Compound; Space group; System; Theory; Remark; Result
Y₂PbTe; #141; temperature: 300, mass of: Pb, mass: 127.6; Boltzmann equation in r²SCAN+rVV10, with Pb's mass set to 127.6; "without scattering by electrons; metallic, and in good metals electrons carry most of the heat; the lattice part leaves out scattering by electrons, so may be too high"; "mean lattice thermal conductivity at 300 K by the Boltzmann equation in r2SCAN, with one element's mass changed 20.12 W/(m K); lattice thermal conductivity in its best direction at 300 K by the Boltzmann equation in r2SCAN, with one element's mass changed 23.27 W/(m K); lattice thermal conductivity in its worst direction at 300 K by the Boltzmann equation in r2SCAN, with one element's mass changed 13.82 W/(m K); ratio of the best direction's lattice thermal conductivity to the worst's at 300 K by the Boltzmann equation in r2SCAN, with one element's mass changed 1.68; mean lattice thermal conductivity with one isotope of each element at 300 K by the Boltzmann equation in r2SCAN, with one element's mass changed 20.61 W/(m K); lattice thermal conductivity along a at 300 K by the Boltzmann equation in r2SCAN, with one element's mass changed 23.27 W/(m K)"
Zn₂ScSbO₆; #146; temperature: 300, mass of: Zn, mass: 24.3; Boltzmann equation in r²SCAN, with Zn's mass set to 24.3; -; "mean lattice thermal conductivity at 300 K by the Boltzmann equation in r2SCAN, with one element's mass changed 5.95 W/(m K); lattice thermal conductivity in its best direction at 300 K by the Boltzmann equation in r2SCAN, with one element's mass changed 6.09 W/(m K); lattice thermal conductivity in its worst direction at 300 K by the Boltzmann equation in r2SCAN, with one element's mass changed 5.67 W/(m K); ratio of the best direction's lattice thermal conductivity to the worst's at 300 K by the Boltzmann equation in r2SCAN, with one element's mass changed 1.07; mean lattice thermal conductivity with one isotope of each element at 300 K by the Boltzmann equation in r2SCAN, with one element's mass changed 5.97 W/(m K); mean width of the phonons, as a share of their frequency, at 300 K by the Boltzmann equation in r2SCAN, with one element's mass changed 2.44 %"